DFT results

## amorphous TiO2 network, one triplet O2 molecule, at one cell's bottleneck, in a ring of 6 Ti and 6 O atoms, centred 1.53 Å from the nearest atom of the undisturbed glass, closest contact O to O 2.27 Å
r2SCAN+rVV10 results
remark: a learned potential made the glass; bonds of the glass change; the search can miss sites where the gas takes an electron or reacts; a lower path may be missing
length of the hop over the barrier: 2.1 Å
largest net move of an atom of the glass in the hop over the barrier: 2.2 Å
barrier of that single hop from its shallower side (at coarser settings): 0.47 eV
barrier of that single hop from its deeper side (at coarser settings): 1.08 eV